DFT results

the gas-phase abstraction Ir(EtCp)(CO)2 + Cl → Ir(cyclo[C(CH2CH2)CHCHCHCH])(CO)2 + HCl was studied in ωB97X-D3(BJ), where its Hirshfeld atomic charge of iridium in product 1 equals 0.04 e, its Cl-H bond length in the second product (bond formed by the reaction) equals 1.28 Å, its Cl–H Mayer bond order in the second product (new bond) equals 0.99 and its Hirshfeld (stockholder) charge on the second product's Cl atom equals -0.13 e.